BiTi3Te (P21/m)
functional: r2SCAN
ρ_calc: 7.34 g/cm³
energy relative to competing phases: 35 meV/atom
E_coh: 4.18 eV atom⁻¹
total density of states (TDOS) at EF: 0.58 per eV per atom

ZrTh31 (Pm-3m)
functional: PBEsol
ρ_calc: 12.57 g/cm³
energy relative to competing phases: 14 meV/atom
total density of states (TDOS) at EF: 1.27 per eV per atom

NbS2 (P63/mmc)
functional: r²SCAN+rVV10
ρ_calc: 4.49 g/cm³
energy relative to competing phases: 18 meV/atom
E_coh: 5.52 eV atom⁻¹
total density of states (TDOS) at EF: 0.48 per eV per atom
experiment: NbS2 (phase not stated): cohesive energy 5.68 eV per atom; NbS2 (rhombohedral, R3m): density 4.4 g/cm³ (298 K)

Cu6Pt (R-3m)
functional: r2SCAN
ρ_calc: 11.29 g/cm³
energy relative to competing phases: 52 meV/atom
E_coh: 4.20 eV atom⁻¹
total density of states (TDOS) at EF: 0.29 per eV per atom